{"compound": "Sc₆In₂N", "space_group": "Fm-3m", "system": "neutral hydrogen in an interstitial position, supercell of 36 atoms", "method": "r²SCAN", "largest displacement of a host atom [Å]": 0.009}
{"compound": "SrCu4As2", "space_group": "P42/mnm", "system": "neutral As interstitial, 28-atom cell", "method": "r²SCAN", "largest displacement of a host atom [Å]": 0.929}
{"compound": "Zr₂Co₂Al", "space_group": "P4/mbm", "system": "neutral oxygen in an interstitial position, supercell of 30 atoms", "method": "r²SCAN", "largest displacement of a host atom [Å]": 0.761}
{"compound": "Mo4S4Se3Te", "space_group": "Cm", "system": "neutral Te interstitial, 24-atom cell", "method": "r2SCAN+D3(BJ)", "largest displacement of a host atom [Å]": 2.909}
{"compound": "Ba₈RhPt₃", "space_group": "R-3m", "system": "neutral barium self-interstitial, supercell of 24 atoms", "method": "r²SCAN", "largest displacement of a host atom [Å]": 0.376}
{"compound": "Ti₅AuIn₄", "space_group": "P4/mmm", "system": "neutral hydrogen in an interstitial position, supercell of 40 atoms", "method": "r²SCAN", "largest displacement of a host atom [Å]": 0.150}
{"compound": "Ta2Rh3", "space_group": "Fdd2", "system": "neutral O interstitial, 30-atom cell", "method": "r²SCAN", "largest displacement of a host atom [Å]": 0.383}
{"compound": "SrPdP", "space_group": "P-6m2", "system": "neutral palladium self-interstitial, supercell of 24 atoms", "method": "r²SCAN", "largest displacement of a host atom [Å]": 0.322}
{"compound": "B6P2AsSb3", "space_group": "P3m1", "system": "neutral Sb interstitial, 48-atom cell", "method": "r²SCAN", "largest displacement of a host atom [Å]": 1.053}
{"compound": "InCoSb", "space_group": "F-43m", "system": "neutral indium self-interstitial, supercell of 24 atoms", "method": "r²SCAN", "largest displacement of a host atom [Å]": 2.270}
{"compound": "Ti₂PtPd", "space_group": "Cmmm", "system": "neutral oxygen in an interstitial position, supercell of 32 atoms", "method": "r²SCAN", "largest displacement of a host atom [Å]": 0.339}
{"compound": "ordered CaPd₂P₀.₅As₁.₅", "space_group": "P-4m2", "system": "neutral calcium self-interstitial, supercell of 40 atoms", "method": "r²SCAN", "largest displacement of a host atom [Å]": 2.414}
{"compound": "Ag₉ZnIn₂", "space_group": "P4/mmm", "system": "neutral silver self-interstitial, supercell of 24 atoms", "method": "r²SCAN", "largest displacement of a host atom [Å]": 1.615}
{"compound": "Rb3KNa2Bi2", "space_group": "P3m1", "system": "neutral Li interstitial, 32-atom cell", "method": "r²SCAN", "largest displacement of a host atom [Å]": 1.940}
{"compound": "Fr₂GeAs₂", "space_group": "C2/c", "system": "neutral germanium self-interstitial, supercell of 30 atoms", "method": "PBEsol", "largest displacement of a host atom [Å]": 0.946}
{"compound": "Ba₃SbO₆", "space_group": "R-3", "system": "neutral oxygen self-interstitial, supercell of 30 atoms", "method": "r²SCAN", "largest displacement of a host atom [Å]": 0.848}
{"compound": "Sc₂AgGa₂", "space_group": "P4/mbm", "system": "neutral hydrogen in an interstitial position, supercell of 30 atoms", "method": "r²SCAN", "largest displacement of a host atom [Å]": 0.059}
{"compound": "Ba2AuO2Cl", "space_group": "R-3m", "system": "neutral O vacancy, 42-atom cell", "method": "r²SCAN", "largest displacement of a host atom [Å]": 0.445}
{"compound": "LaNiO₆At", "space_group": "P312", "system": "neutral lanthanum self-interstitial, supercell of 27 atoms", "method": "r²SCAN", "largest displacement of a host atom [Å]": 0.469}
{"compound": "AmOBr", "space_group": "P4/nmm", "system": "neutral Cu interstitial, 24-atom cell", "method": "PBEsol", "largest displacement of a host atom [Å]": 0.106}
{"compound": "HgSnS", "space_group": "P-1", "system": "neutral sulfur self-interstitial, supercell of 36 atoms", "method": "PBEsol", "largest displacement of a host atom [Å]": 2.222}
{"compound": "fluorite plutonium dioxide", "system": "neutral oxygen self-interstitial, supercell of 24 atoms", "method": "PBEsol", "largest displacement of a host atom [Å]": 0.112}
{"compound": "Ba₃RuCu₂O₉", "space_group": "P-3m1", "system": "neutral hydrogen in an interstitial position, supercell of 30 atoms", "method": "r²SCAN", "remark": "doubtful", "largest displacement of a host atom [Å]": 0.271}
{"compound": "Ni₅GeAs", "space_group": "P4/mmm", "system": "neutral arsenic self-interstitial, supercell of 28 atoms", "method": "r²SCAN", "largest displacement of a host atom [Å]": 0.203}